Computed values

r2SCAN predicts that the NaLiCO₃(001) surface in P1 (top layer Li, then 2 Li, from the bulk band edges) has an electron affinity of 0.6 eV.

HSE06 gives the Ti₂Ni₂GaSb(001) surface in I4̄2d (top layer a half-occupied layer of Ni, then Ti, from the bulk band edges) an electron affinity of 3.8 eV.

HSE06 gives the ErBi₂O₄Br(001) surface in P4/mmm (top layer a half-occupied layer of Br, then Bi, from the bulk band edges) (remark: 4f levels left out) an electron affinity of 5.0 eV.

r2SCAN predicts that the (001) surface of BiTaO4 in P-1 (ending in O over Bi, O, O, Ta and O, from the bulk band edges) has an electron affinity of 2.9 eV.

r2SCAN+U gives the Co(BF₄)F(100) surface in C2/c (top layer F, then F and CoBF, from the bulk band edges) an electron affinity of 4.1 eV.

HSE06 predicts that the orthorhombic LaLuO₃(001) surface (top layer 2 O, then O, from the bulk band edges) has an electron affinity of -0.4 eV.

HSE06 gives the BaCu₂Ge₂O₇(001) surface in Pnma (top layer 2 O, then 2 Cu, from the bulk band edges) an electron affinity of 2.9 eV.

HSE06 predicts that the ordered ZnSn₀.₅Si₀.₅As₂(110) surface in I4̄ (top layer ZnSnAs₂, then As, from the bulk band edges) has an electron affinity of 3.9 eV.

r2SCAN gives the (101) surface of Cu3Sn(PO4)4 in Pm (ending in 2 O over O, from the bulk band edges) an electron affinity of 7.5 eV.

r2SCAN predicts that the Ca₃Ga₂N₄(101) surface in C2/c (top layer Ga, then N, from the bulk band edges) has an electron affinity of 0.6 eV.

r2SCAN gives the BaGa₄O₇(0001) surface in P6₃/m (top layer Ga, then 3 O, from the bulk band edges) an electron affinity of 3.3 eV.

r2SCAN predicts that the cubic SrHfO₃(210) surface (top layer a half-occupied layer of SrO, then HfO₂, from the bulk band edges) has an electron affinity of 0.4 eV.

r2SCAN+rVV10 predicts that the (110) surface of Ga2GeTe in I-42d (ending in Ga over GeTe, from the bulk band edges) has an electron affinity of 4.0 eV.

HSE06 predicts that the Ca₂Co₃O₈(001) surface in P1̄ (top layer Ca, then 4 O, from the bulk band edges) has an electron affinity of 1.2 eV.

r2SCAN gives the KBe₂B₃O₇(112̄) surface in C2/c (top layer KBeO, then Be, from the bulk band edges) an electron affinity of 0.7 eV.

r2SCAN predicts that the CdAl₄As₄Se(011̄20) surface in R3m (top layer CdAl₄As₄, then Se, from the bulk band edges) has an electron affinity of 3.5 eV.

HSE06 predicts that the LiGaSi₂O₆(100) surface in C2/c (top layer O, then O and Si, from the bulk band edges) has an electron affinity of 3.6 eV.

HSE06 predicts that the Zr₂N₂Se(101̄0) surface in P6₃/mmc (top layer a half-occupied layer of Se, then ZrN, from the bulk band edges) has an electron affinity of 4.4 eV.

r2SCAN+U predicts that the BaMoF₆(101̄) surface in P1̄ (top layer F, then F, F and BaMo, from the bulk band edges) has an electron affinity of 5.1 eV.

r2SCAN predicts that the (10-10) surface of TlMnAs3S6 in P31c (ending in half a plane of S over S, As, Tl, As, S, 2 S, As, S, 2 Mn, S, As, 2 S, S, As, Tl, As, S, 2 S and S, from the bulk band edges) has an electron affinity of 3.8 eV.

HSE06 gives the CaBe₂As₂(0001) surface in P3̄m1 (top layer Be, then As, from the bulk band edges) an electron affinity of 3.6 eV.

r2SCAN+rVV10 predicts that the (101) surface of Ag3CuIn4Te8 in P-4 (ending in Te over Te, 2 In, Te, Te and 2 In, from the bulk band edges) has an electron affinity of 4.6 eV.

HSE06 predicts that the (010) surface of CuCdAlTe3 in Cm (ending in CuCdAlTe3 over CuCdAlTe3, from the bulk band edges) has an electron affinity of 3.7 eV.

r2SCAN+rVV10 gives the C₆H₈CdN₁₀O₄(110) surface in C2/c (top layer H, then N, from the bulk band edges) an electron affinity of 2.5 eV.

HSE06 predicts that the NaH₃Se₂O₆(101̄) surface in P2₁/c (top layer H (out of HO), then O, O (out of HO), O, NaHSe₂, O and HO, from the bulk band edges) has an electron affinity of 2.2 eV.

HSE06 predicts that the K₃NpO₄(OH)₂·2H₂O(010) surface in P2₁/c (top layer H, then KO, from the bulk band edges) has an electron affinity of 2.3 eV.

HSE06 gives the titanite-type CaSi₂O₅(100) surface (top layer O, then O and CaSi₂O, from the bulk band edges) an electron affinity of 0.8 eV.

r2SCAN+rVV10 predicts that the C₂H₅KN₃O₃PS₂(010) surface in P1̄ (top layer H, then HO, from the bulk band edges) has an electron affinity of 1.9 eV.

HSE06 gives the Ba₂Gd(BO₃)₂Cl(100) surface in P2₁/m (top layer O, then Ba, from the bulk band edges) an electron affinity of 0.9 eV.

r2SCAN+rVV10 predicts that the MnTe₂S₆(100) surface in C2/m (top layer S, then Te, from the bulk band edges) has an electron affinity of 5.6 eV.

HSE06 predicts that the Ag₂CdSiTe₂Se₂(110) surface in C2 (top layer a half-occupied layer of Cd, then Se, from the bulk band edges) has an electron affinity of 4.4 eV.

HSE06 gives the orthorhombic perovskite SrPbO₃(001) surface (top layer 2 O, then O, from the bulk band edges) an electron affinity of 5.2 eV.